{"compound": "RuSn₄(110)", "space_group": "Ccce, No. 68", "system": "8.2 Å film", "method": "DFT-r2SCAN", "remark": "doubtful: the cells may differ in a second way, such as a distortion that only some of them made, so their differences needn't come from the stated change", "work function [eV]": 4.47}
{"compound": "bcc gold", "system": "substitutional arsenic, 1 in 32", "method": "DFT (LDA)", "remark": "doubtful: it includes the strain energy of another functional's geometry", "substitution energy E_sub [eV]": 0.70}
{"compound": "Sc₃NbO", "space_group": "R3̄m, No. 166", "method": "DFT-r2SCAN", "DOS near E_F (about ±0.4 eV) [states/eV per atom]": 1.041}
{"compound": "Li₃SbNi₂O₆", "space_group": "C2/m, No. 12", "system": "neutral lithium on the nickel site, 36-atom cell", "method": "DFT-HSE06", "calculated energy gap between occupied and unoccupied states [eV]": 2.023, "total spin moment m_s of the cell [μ_B]": 9, "largest on-site spin moment [μ_B]": 1.725}
{"compound": "YCu4P2", "space_group": "P42/mnm", "system": "neutral Cu-on-Y antisite, 28-atom cell", "method": "r²SCAN+SOC", "DOS near E_F (about ±0.4 eV) [states/eV per atom]": 0.228}
{"compound": "BaSr₂Te₃", "space_group": "C2/c, No. 15", "method": "DFT-r2SCAN", "m_h* (harmonic average over directions) [mₑ]": 0.401, "Hill shear modulus [GPa]": 20.51, "modulus of elasticity (Hill average) [GPa]": 51.03, "ν_H": 0.244, "longitudinal acoustic velocity (polycrystalline average) [km/s]": 3.540, "transverse wave speed c_T in a polycrystalline solid [km/s]": 2.060}
{"compound": "ordered Hf₀.₅Ti₀.₅TaGe", "space_group": "I4mm, No. 107", "method": "DFT-PBEsol", "K_0 [GPa]": 163}
{"compound": "Ni₂AgSi", "space_group": "P4/mmm, No. 123", "method": "DFT-r2SCAN", "V/N [Å3/atom]": 12.3}
{"compound": "BaZnGe", "system": "(112̄0)-cut slab, about 9 Å thick, with La for the outermost Ba", "method": "DFT-HSE06", "calculated band gap [eV]": 0.00}
{"compound": "SrScPO", "space_group": "Pmc2₁, No. 26", "system": "sulfur replacing oxygen, 1 in 8", "method": "DFT-PBEsol", "substitution energy E_sub [eV]": 2.93}
{"compound": "Ir₃Ni₅Si₈", "space_group": "Cm, No. 8", "method": "DFT (LDA)", "DOS near E_F (about ±0.4 eV) [states/eV per atom]": 0.243}
{"compound": "Y₂Rh₅P₂", "space_group": "P4/mmm, No. 123", "system": "neutral rhodium-site vacancy (14-fold site), 36-atom cell, from the pure elements", "method": "DFT-r2SCAN", "formation energy [eV]": 1.39}